Q: What does LDA give for BiCsF₄ (R3̄m)?
A: The hole mass (harmonic mean over directions) is 1.681 m_e, the shear modulus (Hill average) is 22.50 GPa, the Young's modulus (Hill average) is 60.20 GPa, the elastic constant C11 is 97.12 GPa and the elastic constant C12 is 54.45 GPa.

Q: What does LDA give for InO₈Si₂V (I4̄m2)?
A: The hole mass (harmonic mean over directions) is 2.046 m_e.

Q: What does LDA give for La₅O₉Y (R3) (biaxial ε_∥ = +3.6%, (0001) plane)?
A: The hole mass (harmonic mean over directions) is 2.046 m_e.

Q: What does PBEsol give for AlAs₅Ga₆P₂ (Cm)?
A: The hole mass (harmonic mean over directions) is 0.130 m_e.

Task: estimate the r2SCAN+D3(BJ) result for β-N₄Sn₃ (remark: doubtful).
Answer: hole mass (harmonic mean over directions) 2.595 m_e

Task: estimate the PBE result for Al3As2Sb (P3m1) (+1.5% shear strain between [11-20] and [1-100]).
Answer: hole mass (harmonic mean over directions) 0.226 m_e, energy relative to the unstrained cell 0.705 meV/atom and shear stress 0.584 GPa

Task: estimate the r2SCAN result for HgS₄Zn₃ (P3m1).
Answer: hole mass (harmonic mean over directions) 0.580 m_e

Q: What does r2SCAN give for FLaMg₂Te₃ (P6̄m2)?
A: The hole mass (harmonic mean over directions) is 0.479 m_e.

Task: estimate the optB88-vdW result for AlIn₃N₄ (Pm) (biaxial ε_∥ = +0.75%, (100) plane).
Answer: hole mass (harmonic mean over directions) 0.184 m_e

Q: What does PBEsol give for O₃SnZr (Pm3̄m) (at the lattice parameters of PbZrO₃)?
A: The hole mass (harmonic mean over directions) is 0.382 m_e, the shear modulus (Hill average) is 75.72 GPa, the Young's modulus (Hill average) is 197.0 GPa, the elastic constant C11 is 316.1 GPa and the elastic constant C12 is 89.51 GPa.

Q: What does PBEsol give for MgO₆Zn₅ (P3m1) (+2% biaxial strain in (0001), no Poisson relaxation)?
A: The hole mass (harmonic mean over directions) is 0.547 m_e and the mean in-plane stress, positive in tension is 5.962 GPa.

Q: What does r2SCAN give for AlAsGaSb (R3m)?
A: The hole mass (harmonic mean over directions) is 0.150 m_e.